Calculated properties

Within HSE06 + spin-orbit coupling, electrons in Tl4V2O7 (P-3m1) is found to have a maximum PF/τ at 300 K of 6.3 ×10¹⁰ W/(m K² s), a maximum PF/τ at 600 K of 12 ×10¹⁰ W/(m K² s) and a maximum PF/τ at 900 K of 19 ×10¹⁰ W/(m K² s). Within r2SCAN meta-GGA, As$_{2}$SO$_{6}$ (#18) (remark: signs depend on the cell's orientation) is found to have a nonlinear optical coefficient d$_{14}$ of 1.05 pm/V.